| Formula | Space group | Functional | Result |
|---|---|---|---|
| Cs3Sr2USe6 | C2/m | r²SCAN+rVV10 | Cs 5p PDOS per atom integrated over occupied states 6.0; occupied Cs 5p band center relative to the valence band maximum -8.13 eV; U 6d PDOS per atom integrated over occupied states 2.6; U 5f PDOS per atom integrated over occupied states 2.8; occupied U 5f band center relative to the valence band maximum -0.53 eV; Se 4p PDOS per atom integrated over occupied states 5.0 |
| Sr2BiAmO6 | #14 | DFT (r2SCAN) | Bi 6s PDOS per atom integrated over occupied states 1.7; occupied Bi 6s band center relative to the valence band maximum -8.46 eV; Bi 6p PDOS per atom integrated over occupied states 1.3; occupied Bi 6p band center relative to the valence band maximum -4.31 eV; Am 6d PDOS per atom integrated over occupied states 1.5; occupied Am 6d band center relative to the valence band maximum -3.53 eV |
| Ir4ZnAl3 | #47 | DFT (r2SCAN) | Ir 5d PDOS per atom integrated over occupied states 8.3; normalized first moment of the occupied Ir 5d projected density of states about EF -3.36 eV; Zn 3d PDOS per atom integrated over occupied states 10; normalized first moment of the occupied Zn 3d projected density of states about EF -7.30 eV; Al 3p PDOS per atom integrated over occupied states 2.2; normalized first moment of the occupied Al 3p projected density of states about EF -5.07 eV |
| Rb2NaTlAs2 | #72 | r²SCAN+rVV10 | Rb 4p PDOS per atom integrated over occupied states 6.0; occupied Rb 4p band center relative to the valence band maximum -12.02 eV; Tl 6s PDOS per atom integrated over occupied states 1.3; occupied Tl 6s band center relative to the valence band maximum -6.23 eV; Tl 6p PDOS per atom integrated over occupied states 1.8; As 4s PDOS per atom integrated over occupied states 1.7 |
| La2Pt5Si | #44 | DFT (r2SCAN) | La 5d PDOS per atom integrated over occupied states 1.9; normalized first moment of the occupied La 5d projected density of states about EF -3.50 eV; La 4f PDOS per atom integrated over occupied states 0.2; normalized first moment of the occupied La 4f projected density of states about EF -2.67 eV; Pt 5d PDOS per atom integrated over occupied states 9.0; normalized first moment of the occupied Pt 5d projected density of states about EF -3.50 eV |
| CaCe3P4 | #65 | DFT (r2SCAN) | Ce 5d PDOS per atom integrated over occupied states 2.1; Ce 4f PDOS per atom integrated over occupied states 1.1; normalized first moment of the occupied Ce 4f projected density of states about EF -0.46 eV; P 3p PDOS per atom integrated over occupied states 4.0; normalized first moment of the occupied P 3p projected density of states about EF -1.87 eV |
| La2MgZn4Ga3 | P-4m2 | DFT (r2SCAN) | Ga 4s PDOS per atom integrated over occupied states 1.4; normalized first moment of the occupied Ga 4s projected density of states about EF -6.40 eV; Ga 4p PDOS per atom integrated over occupied states 3.0; normalized first moment of the occupied Ga 4p projected density of states about EF -2.31 eV |
| Ba3MnRu2O9 | P-3m1 | r²SCAN+U | Ba 5p PDOS per atom integrated over occupied states 5.9; occupied Ba 5p band center relative to the valence band maximum -11.04 eV; Mn 3d PDOS per atom integrated over occupied states 5.1; occupied Mn 3d band center relative to the valence band maximum -2.48 eV; Ru 4d PDOS per atom integrated over occupied states 5.6; occupied Ru 4d band center relative to the valence band maximum -4.25 eV |
| KCoZrS3 | #11 | DFT (r2SCAN) | K 3p PDOS per atom integrated over occupied states 6.0; occupied K 3p band center relative to the valence band maximum -14.42 eV; Co 3d PDOS per atom integrated over occupied states 7.7; occupied Co 3d band center relative to the valence band maximum -2.29 eV; Zr 4d PDOS per atom integrated over occupied states 2.7; S 3p PDOS per atom integrated over occupied states 4.8 |
| K2BaNb2O7 | I4/mmm | DFT (r2SCAN) | O 2p PDOS per atom integrated over occupied states 5.0; occupied O 2p band center relative to the valence band maximum -2.08 eV |
| K3LaU2Te6 | #12 | r²SCAN+rVV10 | K 3p PDOS per atom integrated over occupied states 6.0; occupied K 3p band center relative to the valence band maximum -14.71 eV; La 5d PDOS per atom integrated over occupied states 1.8; La 4f PDOS per atom integrated over occupied states 0.2; occupied La 4f band center relative to the valence band maximum -2.04 eV; U 6d PDOS per atom integrated over occupied states 2.0 |
| C4H12N2S2Zn | #15 | r²SCAN+rVV10 | C 2p PDOS per atom integrated over occupied states 2.9; occupied C 2p band center relative to the valence band maximum -5.53 eV; S 3p PDOS per atom integrated over occupied states 4.6; occupied S 3p band center relative to the valence band maximum -1.54 eV |